{"compound": "single-layer SnSe supported on Ta(111)", "method": "r²SCAN+rVV10 with HSE06 band edges", "remark": "the sheet didn't stay whole; this method failed a lab check: a barrier's change between two contacts, against spectra", "electron barrier [eV]": 0.773, "hole barrier [eV]": 0.772}
{"compound": "I41/amd Sn(100) on Pm-3m AuZn(110)", "method": "r²SCAN+rVV10", "work of separation [J/m²]": 1.34, "shortest distance across [Å]": 2.82, "contact potential [eV]": -0.876}
{"compound": "β-Al0.75In0.25GaO3/β-Ga2O3 heterojunction (substrate: β-Ga2O3(−201))", "method": "a dielectric-dependent hybrid+SOC", "remark": "this method failed a lab check: barrier for holes", "hole barrier from the first layer into the second [eV]": 0.0667}
{"compound": "LaTe(100) [Fm-3m]/CuBS2(110) [I-42d] interface", "method": "r²SCAN+rVV10", "shortest distance across [Å]": 2.76, "interface dipole [eV]": -1.34}
{"compound": "FePt(001) [P4/mmm] contact on As2Te3(201) [C2/m]", "method": "r²SCAN+rVV10 with HSE06 band edges", "remark": "this method failed a lab check: a barrier's change between two metals on one substrate", "electron barrier [eV]": 0.275, "hole barrier [eV]": 0.390}
{"compound": "La3Ni4P4", "space_group": "Immm", "method": "DFT-r2SCAN", "remark": "the crystal is unstable", "energy given off on taking up solid Mg [eV per Mg atom]": 0.56}
{"compound": "CdTe(110) [F-43m]/CdS(110) [F-43m] heterostructure", "method": "r²SCAN+rVV10 with HSE06 band edges", "valence offset (film less substrate) [eV]": 0.864, "conduction offset (film less substrate) [eV]": 0.0455, "measured": "the interface of CdTe with CdS: valence band offset 0.94 eV (in size), conduction band offset 0.03 eV (CdTe's edge is the higher, approximate, actual solar-cell interface)"}
{"compound": "LuNiSb(110) [F-43m]/Ga2AsP(112) [P-4m2] [zincblende (110)] interface", "method": "r²SCAN+rVV10", "work of separation [J/m²]": 1.46, "shortest distance across [Å]": 2.30, "interface dipole [eV]": -0.787}
{"compound": "ZrIr3(100) [Pm-3m] contact on MgSe(100) [Fm-3m]", "method": "r²SCAN+rVV10 with HSE06 band edges", "remark": "this method failed a lab check: a barrier's change between two metals on one substrate", "electron barrier [eV]": 1.38, "hole barrier [eV]": 1.16}
{"compound": "HfO2(001) [P4_2/nmc]/VFeSb(100) [F-43m] heterostructure", "method": "r²SCAN+rVV10 with HSE06 band edges", "valence offset (film less substrate) [eV]": -3.84, "conduction offset (film less substrate) [eV]": 1.02}
{"compound": "CuI(110) [F-43m]/P2O5(100) [Pnma] interface", "method": "r²SCAN+rVV10", "work of separation [J/m²]": 0.108, "shortest distance across [Å]": 3.15, "interface dipole [eV]": -0.102}
{"compound": "TiTe2(0001) [P-3m1] contact on YPtSb(110) [F-43m]", "method": "r²SCAN+rVV10 with HSE06 band edges", "remark": "this method failed a lab check: a barrier's change between two metals on one substrate", "electron barrier [eV]": 0.754, "hole barrier [eV]": -0.112}
{"compound": "KYS2(10-14) [R-3m]/MoSe2(0001) [P6_3/mmc] heterostructure", "method": "r²SCAN+rVV10 with HSE06 band edges", "valence offset (film less substrate) [eV]": -0.256, "conduction offset (film less substrate) [eV]": 1.59}
{"compound": "Ni3Sc/a-HfO2 interface", "method": "r²SCAN with HSE06 band edges", "remark": "a learned potential made the glass; doubtful", "hole barrier [eV]": 4.00}
{"compound": "AlTi4N3(0001) [P6_3/mmc]/ZrOS(110) [P2_13] interface", "method": "r²SCAN+rVV10", "remark": "this method failed a lab check: work of separation", "work of separation [J/m²]": 2.69}
{"compound": "film of Ir(111) on ZrO2(210) (polar orthorhombic hafnia structure)", "method": "r²SCAN+rVV10", "spacing [Å]": 2.14}
{"compound": "InTe(111) [Fm-3m]/TlErS2(0001) [R-3m] interface", "method": "r²SCAN+rVV10", "shortest distance across [Å]": 3.25, "interface dipole [eV]": 0.242}
{"compound": "CrO2(110) [P4_2/mnm]/LiTl(110) [Pm-3m] interface", "method": "r²SCAN+rVV10", "work of separation [J/m²]": 2.72, "shortest distance across [Å]": 1.83, "contact potential [eV]": 2.61}
{"compound": "BL Bi2SeS2", "method": "r²SCAN+rVV10", "normal stiffness [GPa/nm]": 38.8, "shear stiffness [GPa/nm]": 17.3, "gap between the layers' outermost nuclei [Å]": 2.75}
{"compound": "monolayer SnSe on TaSe2", "method": "r²SCAN+rVV10 with HSE06 band edges", "remark": "this method failed a lab check: a barrier's change between two contacts, against spectra", "electron barrier [eV]": 1.55, "hole barrier [eV]": -0.00950}
{"compound": "MnIr(112) [P4/mmm]/Ca3WO6(010) [P2_1/c] interface", "method": "r²SCAN+rVV10", "remark": "this method failed a lab check: work of separation", "work of separation [J/m²]": 1.83}
{"compound": "P4/nmm SnO(001) on Pnma SrHfO3(101), fit 2", "method": "r²SCAN+rVV10", "work of separation [J/m²]": 0.477, "shortest distance across [Å]": 3.18, "interface dipole [eV]": 0.128}
{"compound": "Ni(111) on CdF2(110) (fluorite structure)", "method": "r²SCAN+rVV10", "spacing [Å]": 2.15}
{"compound": "Imm2 Cu2SnTe3(010) on R3m InGaZnO4(11-20)", "method": "r²SCAN+rVV10 with HSE06 band edges", "remark": "this method failed a lab check: a barrier's change between two metals on one substrate", "electron barrier [eV]": 0.374, "hole barrier [eV]": 2.61}